compound  case  theory  remark  average initial-state O 1s BE shift vs. the same atoms in the defect-free cell [eV]
amorphous InGaZnO4 of low density (5.53 g/cm³)  11 O atoms (those within 4 Å of the defect) at an O vacancy (charge +2; the missing O was bonded to 2 In and 1 Ga; nearest metals In at 2.5 Å, Ga at 3.0 Å, In at 3.0 Å, Zn at 3.1 Å and In at 3.3 Å)  r²SCAN  not checked against measurements; a learned potential made the glass; without the cell's charged background, about 0.2 eV higher per unit of positive charge  -0.04